Computed values

compound, system, method, remark, Cu 2p3/2 CLS relative to the substrate component [eV]
clean Cu2O(111) slab, "surface Cu atom (bonded to O, and to N of the adsorbate; 0.3 Å below the adsorbate-free surface's top heavy atom) beside intact adsorbed SiMe2(NMe2)2, coverage 0.81 per nm²", HSE06 ΔSCF on r2SCAN+rVV10 geometries, "its lab check passed, but had no case like this; another termination may be more stable; the surface is metastable, as it has a lower form; less sure for a transition metal in a compound", 0.34